{"compound": "VPdS2", "space_group": "P-6m2", "system": "(11-20) surface, 7.7 Å film", "method": "r²SCAN+SOC", "N(E) within ~0.2 eV of EF [states/eV per atom]": 0.645}
{"compound": "Sc3Ta2NbC6", "system": "(010) film, about 14 Å thick ({11-20} on the underlying hexagonal axes)", "method": "BEEF-vdW", "N(E) within ~0.2 eV of EF [states/eV per atom]": 0.247}
{"compound": "(010)-oriented Mo1 N1 Ta1 surface", "space_group": "Cm", "system": "slab thickness = 7.3 Å", "method": "GGA-PBEsol", "N(E) within ~0.2 eV of EF [states/eV per atom]": 0.634}
{"compound": "(001)-oriented Ca8 In2 Pt1 surface", "space_group": "C2/m", "system": "slab thickness = 20.2 Å", "method": "r²SCAN+SOC", "N(E) within ~0.2 eV of EF [states/eV per atom]": 0.852}